We ran ωB97X-D3(BJ) on the gas-phase formation of SnHCl and Al(CH3)2Cl from SnCl2 and AlH(CH3)2 via ligand exchange and found that its length of the reacting Sn–Cl bond in the first reactant is 2.35 angstrom, its Mayer bond order of the first reactant's reacting tin–chlorine bond is 1.01, its Hirshfeld charge of Sn in the first reactant is 0.49 e, its R_Al–H (reacting bond in reactant 2) is 1.59 angstrom, its Al–H Mayer bond order in the second reactant (reacting bond) is 0.94 and its Hirshfeld charge on Al in the second reactant is 0.55 e. We ran ωB97X-D3(BJ) on the gas-phase reaction of Sn(N(CH3)2)4 with HCl to form Sn(N(CH3)2)3Cl and HN(CH3)2 and found that its r_Sn–Cl (new bond in product 1) is 2.35 angstrom, its MBO of the newly formed Sn–Cl bond in product 1 is 0.95, its partial atomic charge (Hirshfeld) on Sn in product 1 is 0.64 e, its H–N internuclear separation for the new bond in the second-listed product is 1.01 angstrom and its BO_Mayer(H–N) of the new bond in product 2 is 0.98.